Calculated properties

According to HSE06 + transition-state theory with r2SCAN prefactors, H_i defect in amorphous Ga-Zn oxide, cation ratio Ga:Zn = 5:1 (174-atom supercell, sample 3) (remark: a learned potential made the glass; the activation energy is too high, to judge by measurements) has an Ea from an Arrhenius fit of the defect diffusivity over 100–400 °C, charge state +1 of 1.42 eV and a log10 of the diffusion pre-exponential factor D0 in cm²/s, charge state +1, 100 to 400 °C of -0.7.